Within rev-vdW-DF2, the reaction H2* → 2 H* on Ru(0001) precovered with 1.3 cymene per nm² (1.59 nm² cell, cymene: p-cymene) (remark: this method missed its lab check on clean surfaces' barriers; any barrier to entering the layer is left out; the top lies below the separated reactants or products) is found to have an E_TS − E(gas-phase reactant) of -0.46 eV.

Within r2SCAN+rVV10//rev-vdW-DF2, CH₃CH₂I* dissociation to C₂H₅* + I* on Br/Mo(110) with 5.3 Br atoms/nm² (1.12 nm² surface supercell) (remark: the same calculation in rev-vdW-DF2 missed its lab check on clean surfaces' barriers; the layer rearranges into a higher form than its reference, and a lower one may exist; any barrier to entering the layer is left out) is found to have an E_TS − E(gas-phase reactant) of -0.48 eV.

Within rev-vdW-DF2, RhH(PF₃)₄* dissociation to Rh(PF₃)₄* + H* on NH/Rh(111) with 5.7 NH species/nm² (1.57 nm² surface supercell) (remark: this method missed its lab check on clean surfaces' barriers; any barrier to entering the layer is left out) is found to have an E_TS − E(gas-phase reactant) of -0.97 eV.